First-principles data

Bi2SbAsSe3Te3 (Pm) by r2SCAN+D3(BJ) (remark: doubtful: it includes the strain energy of another functional's geometry) => ΔE_mix vs. Cm Bi₂Sb₂Se₃Te₃ and Cm Bi₂As₂Se₃Te₃ 2.799 meV/atom
monoclinic Bi₄Sb₃AsSe₆Te₆ (Pm, no. 6) by PBE+D3(BJ) => ΔE_mix vs. Cm Bi₂Sb₂Se₃Te₃ and Cm Bi₂As₂Se₃Te₃ 2.264 meV/atom